MnLiS2 [I41/amd] | r2SCAN, from the Fermi surface | mean plasma frequency: 3.55 eV
IrCa4N3 [P21/m] | PBEsol, from the Fermi surface | mean plasma frequency: 3.38 eV
NiRb2P [P-3m1] | r2SCAN+rVV10, from the Fermi surface | mean plasma frequency: 3.21 eV
Pt2SbTe2 [P63/mmc] | r2SCAN+rVV10, from the Fermi surface | mean plasma frequency: 3.76 eV
Li5Pd2 [P4/mbm] | r2SCAN+rVV10, from the Fermi surface | mean plasma frequency: 5.38 eV
IrLaSiN [P4/nmm] | r2SCAN, from the Fermi surface | mean plasma frequency: 3.85 eV
Ni5Ti3P4 [Pm] | r2SCAN, from the Fermi surface | mean plasma frequency: 1.56 eV
D022 Al3Ta | r2SCAN, from the Fermi surface | mean plasma frequency: 1.78 eV
La3B2N4 [Immm] | r2SCAN+rVV10, from the Fermi surface | mean plasma frequency: 2.47 eV
AgCa [Cmcm] | r2SCAN, from the Fermi surface | mean plasma frequency: 5.03 eV
AlGaRu [P4/mmm] | r2SCAN+rVV10, from the Fermi surface | mean plasma frequency: 1.52 eV
MgSc3O4 [Pm-3m] | r2SCAN, from the Fermi surface | mean plasma frequency: 6.15 eV